Calculated properties

K2CuBiBr6 (Fm-3m, no. 225) was studied in GGA-PBEsol, where its hole effective mass mh* harmonically averaged over directions equals 0.359 m_0.

FeCo2Ni (P4/mmm, no. 123) (+1% uniaxial strain along [100]) was studied in RPBE, where its density of states within about 0.2 eV of the Fermi energy equals 0.861 states/eV per atom, its spin polarization near the Fermi level equals -58.29 % and its maximum atom-resolved spin moment equals 2.539 μ_B.

Within GGA-PBEsol, Na2CoMnO4 (I-4m2, no. 119) is found to have a magnetic moment per atom of 0.51 Bohr magnetons per atom.

Within r²SCAN, PbAl2TiO6 (R32, no. 155) (at 6 GPa) is found to have an a-axis lattice constant of 5.180 Å, a c-axis lattice parameter of 12.86 Å, a mass density of 6.751 g/cm^3, a mean NN distance of 1.909 Å and an average distance from the Al site to its 6 nearest neighbors of 1.909 Å.